Simulation summary

compound, space group, method, calculated band gap [eV]
RhSiS, No. 14, r²SCAN, 0.0
HfFeIr2Co2Al2, No. 115, r²SCAN, 0.0